First-principles data

| compound | case | functional | remark | BE(C 1s) relative to E_vac of the surface prior to adsorption (single-line experimental calibration) [eV] |
|---|---|---|---|---|
| SiO2 (amorphous, Si-CH3 coverage 4.1 nm⁻²) | surface C atom (bonded to 3 H; 1.0 Å below the adsorbate-free surface's top heavy atom) beside reacted atomic F (bonded to the surface, from which CH3 came loose), adsorbed at a surface density of 0.69 × 10¹⁴ per cm² | PBEsol ΔSCF on r2SCAN+rVV10 geometries | its lab check passed, but had no case like this; one small patch, and a learned potential made the glass; other products may be lower; less sure, as electrons probably drifted into a level that the hole pulls down; about the mean of a spin-split line | 290.26 |